First-principles data

r²SCAN+rVV10 run on Th6Mn23-type Hf₆Co₂₃ finished: maximum atomic magnetic moment μ_max = 2.15 μ_B, magnetic polarization J = 1.05 T, magnitude of the spin polarisation P at the Fermi energy = 29 %, magnetic energy difference ΔE = E_other − EFM (lowest-energy other order) = 54 meV per magnetic atom [observed: saturation moment per atom 0.523 μB (Th6Mn23 type)]
RPBE run on V₂Mn₃Ga(112̄0) surface (P3̄m1) finished: DFT-RPBE adsorption energy E_ads of H = -0.74 eV, RPBE adsorption energy of OH = -1.26 eV, RPBE adsorption energy of H relative to that of OH = 0.52 eV